DFT results

[DFT-r2SCAN] La2Ga2Ge (C2/m, no. 12): states at the Fermi level = 0.55 per eV per atom
[DFT-r2SCAN] La2Cu (I4/mmm, no. 139): calculated band gap = 0.00 eV
[DFT-r2SCAN] ScCuGe (P-62m, no. 189): mean interband ε2 from 800 to 2500 nm = 24
[r2SCAN+rVV10] Fr2Rb2CuO2 (C2/m, no. 12): field gradient Vzz (Fr) = 28.4 ×10²¹ V/m², field gradient's asymmetry (Fr) = 0.22, field gradient Vzz (Rb) = 3.98 ×10²¹ V/m², field gradient's asymmetry (Rb) = 0.35, quadrupole coupling size (Rb) = 12.8 MHz, highest NQR line (Rb) = 6.55 MHz
[DFT-r2SCAN] Zr2Ni2Rh (P4/mbm): wavelength (dip in reflectance) = 500 nm, reflectance (dip in reflectance) = 49 %
[DFT-r2SCAN] La2MnGe3 (Pmm2, no. 25): resistivity times mean free path along worst axis = 31.6 ×10⁻¹⁶ Ω m², spin polarisation of current = 13 %
[DFT-r2SCAN] Al2AsS4 (P4/nnc, no. 126): volume = 22.4 Å³/atom
[DFT-r2SCAN] Eu6TeO12 (R-3, no. 148): nearest neighbours (Te–O) = 1.95 Å, nearest neighbours (Eu–O) = 2.22 Å
[DFT-r2SCAN] Co3Pt5 (P4/mmm, no. 123): plasma frequency = 6.61 eV, rms Fermi velocity = 5.90 ×10⁵ m/s, resistivity times mean free path = 7.83 ×10⁻¹⁶ Ω m², lowest plasma frequency = 4.97 eV, highest plasma frequency = 7.30 eV, resistivity times mean free path along best axis = 6.24 ×10⁻¹⁶ Ω m²
[r2SCAN+rVV10] Ag2SnGeTe4 (Fmm2, no. 42): bulk modulus = 36 GPa
[r2SCAN+rVV10] La2InBi4 (P-4m2): bulk modulus = 50 GPa
[DFT-r2SCAN] Pt9In2Bi (P4/mmm, no. 123): formation energy = -0.32 eV/atom
[DFT-r2SCAN] Li2(OH)At (Pnma, no. 62): electrons per atom (filled shells, O 2p) = 5.3, band centre from the valence band top (filled shells, O 2p) = -3.10 eV, electrons per atom (filled shells, H 1s) = 0.3, band centre from the valence band top (filled shells, H 1s) = -5.63 eV, electrons per atom (filled shells, At 6p) = 5.6, band centre from the valence band top (filled shells, At 6p) = -0.72 eV
[DFT-r2SCAN] YMn8Fe4 (Cm, no. 8) (remark: metallic, and in good metals electrons carry most of the heat): bulk over shear modulus = 1.24, longitudinal sound speed = 5.00 km/s, transverse sound speed = 3.11 km/s, mean sound speed = 3.43 km/s, Debye temperature = 421 K, minimum lattice thermal conductivity = 1.1 W/(m K)
[DFT-r2SCAN] Ti2MnCoIr2Ga2 (P-4m2, no. 115): nearest neighbours (Ti–Co) = 2.59 Å, nearest neighbours (Ti–Ir) = 2.59 Å, nearest neighbours (Co–Ga) = 2.60 Å, nearest neighbours (Ir–Ga) = 2.60 Å, nearest neighbours (Mn–Ga) = 2.65 Å
[DFT-r2SCAN] CsPrCr2O8 (P-3m1, no. 164): nearest neighbours (Cr–O) = 1.60 Å, nearest neighbours (Pr–O) = 2.37 Å, nearest neighbours (Cs–O) = 3.26 Å